Simulation summary

formula  case  method  remark  ionisation energy [eV]
CdMnCl4  sheet, +2% uniaxial strain in its plane, at right angles to a shortest lattice vector  hybrid DFT (HSE06)  -  7.8
WSSe  ultrathin sheet, +2% uniaxial strain along the shortest lattice vector  vdW-DF-C09  -  5.6
Sb₂OS₂  ultrathin sheet, uniaxially strained in-plane by +4.8%, normal to a shortest lattice vector, remaining dimensions unchanged  PBEsol+D3  -  5.4
ordered ZrS₁.₅Se₀.₅  ultrathin sheet  DFT (PBE)  -  6.1
ZrSSe  ultrathin sheet  DFT (PBE)  -  5.8
WSTe  ultrathin sheet  DFT (PBEsol)  doubtful  4.4
ordered As₂S₁.₅Se₁.₅  ultrathin sheet  DFT (PBE)  -  5.5
Bi₂Se₃  ultrathin sheet  MS2  -  6.1
GeSb2Se2Te2  sheet  HSE06@PBE  doubtful  6.0
ScTeCl  sheet, +2.4% uniaxial strain in its plane, at right angles to a shortest lattice vector  DFT (r2SCAN)  -  7.3
GeSnS2Se2  sheet, on the lattice of ZrSnS2Se2  hybrid DFT (HSE06)  -  6.7
GaN  ultrathin sheet  hybrid DFT (HSE06)  -  6.1
Mn₂AsPS₆  ultrathin sheet, in-plane ε_xx = ε_yy = +3%  DFT-LDA  -  5.5
Pb2SSe  sheet  DFT (PBE)  doubtful  4.4
Hf4TiSe10  sheet  LAK  -  5.9
InSbTe3  sheet, -0.75% biaxial strain in its plane  PBEsol+D3+SOC  doubtful  4.7
BiSBr  ultrathin sheet  DFT-LDA  -  6.8
GeBi₂Te₄  ultrathin sheet  DFT-LDA  doubtful  5.4
ordered Hf₀.₅Zr₀.₅Se₂  ultrathin sheet  DFT (r2SCAN)  -  5.8
ZnCl₂  ultrathin sheet  SCAN  -  8.2
ordered HfSSe₀.₅Te₀.₅  ultrathin sheet, in-plane ε_xx = ε_yy = +1.2%  DFT (PBE)  -  4.9
Cd2ZnCl6  sheet  WC  -  8.0
In2Ga2SSe3  sheet  DFT (PBE)  doubtful  6.0
In₄AlGaS₆  ultrathin sheet, in the In₄AlGaSe₆ lattice  DFT (PBEsol)  doubtful  6.2